First-principles data

crystal & space group & case & method & remark & single-atom (Einstein) wavenumber (stiffest axis, with all other atoms held) [cm-1] & single-atom (Einstein) wavenumber (middle axis, with all other atoms held) [cm-1] & single-atom (Einstein) wavenumber (softest axis, with all other atoms held) [cm-1] \\
\hline
wurtzite gallium nitride & P6₃mc, no. 186 & complex formed by Zn at the Ga position and a F interstitial defect, charge 0, C1 symmetry, atom: the defect's F, with 1 N and 1 Zn as neighbours & DFT-r2SCAN & the structure may be metastable in r2SCAN & 604 & 270 & 164 \\
wurtzite aluminum nitride & - & complex formed by Hf at the Al position and O at the N position, charge 0, Cs symmetry, atom: the defect's O, with 3 Al and 1 Hf as neighbours & DFT-r2SCAN & - & 698 & 583 & 413 \\
bixbyite indium oxide & - & native O interstitial, charge -2, C3 symmetry, atom: the defect's O, with 4 In and 6 O as neighbours & DFT-r2SCAN & - & 543 & 543 & 418 \\
A-type lanthanum oxide & - & complex formed by Si at the La position and a H interstitial defect, charge -2, C1 symmetry, atom: the defect's H, with 5 La and 7 O as neighbours & DFT-r2SCAN & the structure may be metastable in r2SCAN & 1083 & 900 & 779 \\